Computed values

SrTaH7 (P21/m), at 3 GPa / DFT (PBEsol) / calculated smallest direct gap 1.073 eV
C8H10N2O6 (P1), +2.4% uniaxial strain along [100], other dimensions held / HSE06+D3(BJ) / calculated band gap 4.44 eV
Sc2OsPd (P4/mmm) / HSEsol / calculated band gap 0.00 eV
Mg3Zn2Se2Te3 (Imm2) / DFT (PBEsol) / elastic Debye temperature 206.9 K
SrMg2Rh4Si4 (I-42m), at 5 GPa / DFT (PBEsol) / density of states within about 0.4 eV of the Fermi level 0.344 states/eV per atom
ordered In0.25Ga0.5Al0.25P (P-42m) / PET-MAD-S 1.6 (machine-learned potential) / volume 21.6 Å³/atom
Au2Cu (Cmmm) / WC (remark: doubtful: it includes the strain energy of another functional's geometry) / formation energy -0.02 eV/atom
ordered CuGa0.5Al0.5S2 (I-4) / LC-ωPBE / calculated band gap 7.60 eV
YLuFe2In4 (Amm2) / PBEsol+DMFT / largest lasting moment of a d shell in the paramagnet 1.911 μB / largest instantaneous moment of a d shell 2.351 μB / mass enhancement of the quasiparticles 3.771
Nb4CrOsB4 (P4/m) / r2SCAN meta-GGA / bulk modulus 287 GPa
ordered Cd0.5Hg0.5S0.25Te0.75 (P3m1) / PBE0-1/3+SOC / volume 32.3 Å³/atom
Mo3S4Se2 (Cm) / OFR2 / hole mass (harmonic mean over directions) 0.884 m_e
CaNi2Sb2O4Se2 (I4/mmm), +1.2% uniaxial strain along [110] / PBEsol+DMFT / largest lasting moment of a d shell in the paramagnet 0.128 μB / largest instantaneous moment of a d shell 1.024 μB / mass enhancement of the quasiparticles 1.369
Heusler VCo2Si / HSE12s / net magnetic moment 0.75 μB/atom
pyrochlore Bi2Sn2O7 (Fd-3m), +2% biaxial strain in the (110) plane, other dimensions held / DFT (PBEsol) / energy relative to the unstrained cell 11.61 meV/atom / mean in-plane stress, positive in tension 6.920 GPa
TiNb2WC4 (R3m) / HSE06 hybrid DFT / density of states within about 0.2 eV of the Fermi level 0.277 states/eV per atom
Ta5Mo (P-3m1) / HSE06 hybrid DFT (remark: doubtful: it includes the strain energy of another functional's geometry) / formation energy -0.07 eV/atom
Cu3Al2InSe6 (C2) / GAM / calculated band gap 0.83 eV
NaNbS2 (P-6m2), -3% biaxial strain in the (0001) plane / HSE06 hybrid DFT / strain normal to the (0001) plane 1.415 %
Mn5Fe4Rh (P4/mmm) / WC / net magnetic moment 1.60 μB/atom
NiPdIn2 (Pmm2) / HSE06 hybrid DFT (remark: doubtful: it includes the strain energy of another functional's geometry) / formation energy -0.45 eV/atom
Sr2HfNbSe6 (P4/mmm) / r2SCAN meta-GGA / density of states within about 0.2 eV of the Fermi level 0.271 states/eV per atom
Ti2NiZn5 (I4/mmm), +0.5% biaxial strain in the (110) plane / HSE06 hybrid DFT / density of states within about 0.2 eV of the Fermi level 0.478 states/eV per atom / energy relative to the unstrained cell 0.261 meV/atom / mean in-plane stress, positive in tension 0.658 GPa
Y3Ta2N5O2 (I4/mmm) / r2SCAN meta-GGA / density 7.605 g/cm³ / mean distance to the nearest neighbour 2.117 Å / lattice constant a 4.020 Å / lattice constant c 19.74 Å / mean distance from the Y site to its first shell of neighbours 2.679 Å
Ba3SrTa2O9 (P-3m1) / DFT (PBEsol) / calculated band gap 3.46 eV
Mg3In2Pb3 (Immm) / r2SCAN meta-GGA / density 7.451 g/cm³ / mean distance to the nearest neighbour 3.185 Å / lattice constant a 4.409 Å / lattice constant b 4.594 Å / lattice constant c 20.34 Å / mean distance from the Pb site to its 12 nearest neighbours 3.327 Å
Ti4Ge2SnPb (P2/m) / HSE06 hybrid DFT / volume 19.4 Å³/atom
LiCuAl2Se2S2 (C2) / DFT (PBEsol) / mean electron effective mass 0.25 m_e
C7H8S (P21) / EV93 / mean electron effective mass 1.78 m_e
Cu2ZnO4 (I41/a), +2.4% biaxial strain in the (001) plane / r2SCAN meta-GGA / lattice constant a 5.476 Å / lattice constant c 9.266 Å / density 6.130 g/cm³ / mean distance to the nearest neighbour 1.893 Å / shortest distance from Cu to its first shell of neighbours 1.836 Å / longest distance from Cu to its first shell of neighbours 1.841 Å
Ni6CuAu (P2/m) / LAK / density of states within about 0.2 eV of the Fermi level 0.705 states/eV per atom / spin polarisation near the Fermi level -58.84 % / largest spin moment on one atom 0.842 μB
Mo3Cr2 (P4/mmm), +2.4% uniaxial strain along [001], other dimensions held / PET-OMat-S (machine-learned potential) / energy relative to the unstrained cell 10.17 meV/atom / uniaxial stress, positive in tension 9.324 GPa